Computed values

Within rev-vdW-DF2, solid Pr(phen)(S2CNEt2)3 (molecular crystal, space group P21/c, Z = 4 in the primitive cell) is found to have a mean Pr-S bond length of 2.932 Å, a mean Pr-N bond length of 2.634 Å, a shortest intermolecular S-H contact of 2.59 Å, a shortest intermolecular C-H contact of 2.70 Å and a shortest intermolecular H-H contact of 2.14 Å. An O atom (bonded to 1 In, 1 Ga and 1 Zn; 3.52 Å from the defect) at interstitial H (charge +1; as a hydroxyl; nearest metals Ga at 2.4 Å, Zn at 2.5 Å, In at 2.9 Å, Zn at 3.0 Å and Ga at 3.3 Å) in amorphous InGaZnO₄ cooled from the melt at 3 K/ps was studied in DFT (r2SCAN) (remark: not checked against measurements; a learned potential made the glass; without the cell's charged background, about 0.2 eV higher per unit of positive charge; with the core hole its sign may differ), where its initial-state O 1s binding-energy shift (relative to its element's mean in the defect-free film) equals -0.05 eV and its initial-state O 1s binding-energy shift (relative to the same atom without the defect) equals 0.04 eV. Within HISS, interstitial O near the interface of Al2O3 on GaN(0001) (5.1 Å into the amorphous Al2O3 from interface 2, the N face, (000-1), of GaN against Al2O3, bonded to 2 Al + 1 O at charge 0, bonded to 3 Al at charge -2) (remark: one site in one model; shallow levels aren't counted) is found to have a stable charge with the Fermi level at the VBM of GaN of 0.00 e and a stable charge with the Fermi level at the CBM of GaN of -2 e. Reacted SiHCl3 (split into Cl2HSi (on Al and N) and Cl (on Al)) on clean AlN(101̄0) (coverage 1.08 × 10¹⁴ cm⁻²) was studied in r2SCAN on r2SCAN+rVV10 geometries (remark: other products may be lower), where its shift of the vacuum level by the adsorbate (relative to the adsorbate-free surface) equals 0.37 eV. Sb segregant at the coincidence interface between Mo(110) and β-Si₃N₄(0001) (areal solute density 1/1.05 nm⁻², commensurate 15:2 surface cells, θ = 19.5°, ε(Si₃N₄) = 3.6%, 1.5%) was studied in DFT (r2SCAN) (remark: not checked against measurements; an idealized interface, with no sites tried inside the Si3N4; the fracture surfaces are metastable; the parted face has a broken bond, near which the guest sits; includes a transfer of charge that parted faces wouldn't have), where its free-surface segregation energy from a substitutional site in bulk Mo (negative if bound) (solute on the Si3N4 fracture surface) equals -2.77 eV. fluorinated cubic bixbyite Y₂O₃(111) (initial bridging F density 3.1 nm⁻²) at an adsorbed HF coverage of 0.5 nm⁻² (periodic surface cell, 1.94 nm² in area) was studied in r2SCAN+rVV10 (remark: from a provisional projection), where its mean F-Y ICOHP (added F bonded to 4 Y, with at least one of those over 0.6 Å above it) equals -2.36 eV and its mean F-Y bond order ICOBI (added F bonded to 4 Y, with at least one of those over 0.6 Å above it) equals 0.23. interstitial hydrogen near the interface between Al₂O₃ and Ge(001) (0.3 Å into the Ge from interface 2, the lower (001) face of Ge against Al2O3, bonded to 1 O at charge +1, bonded to 1 O at charge -1) was studied in hybrid DFT (HSE06) (remark: one site in one model; one charge is only metastable; its rebonding leaves an atom further out short of a bond; this method missed its lab check; includes rebonding), where its mass-weighted displacement ΔQ between the charge states (+1/0) equals 7.9 amu^½ Å. A Si atom (in Cl2HSi; bonded to H and 2 Cl, and to O of the surface) of reacted SiHCl3 (split into Cl2HSi (on Cu and O) and Cl (on Cu)) on bare Cu2O(111) (coverage 0.81 per nm²) was studied in r2SCAN ΔSCF on r2SCAN+rVV10 geometries (remark: not checked against measurements; another termination may be more stable; the surface is metastable, as it has a lower form; includes a rearrangement of the slab; other products may be lower), where its initial-state part of the Si 2p3/2 shift (relative to Si bonded to H and 3 Cl in gaseous SiHCl3) equals 0.33 eV.